Compound & Case & Theory & Remark & ⁶⁷Zn quadrupole coupling constant (C_Q) [MHz] \\
\hline
low-density non-crystalline InGaZnO$_{4}$ (mass density 5.24 g/cm³) & Zn atom (bonded to 5 O; to 4 O without the defect; 3.89 Å from the defect) at interstitial H (charge -1; as a hydroxyl; nearest metals In at 2.6 Å, Zn at 2.6 Å, Ga at 3.0 Å, Ga at 3.0 Å and Ga at 3.1 Å) & HSE06 on r2SCAN geometries & such values missed their lab check; a learned potential made the glass; metals trap two of the electrons, and in HSE06 such forms are almost never as stable as charge +1; the sign means little, as η is near 1 & -22.6 \\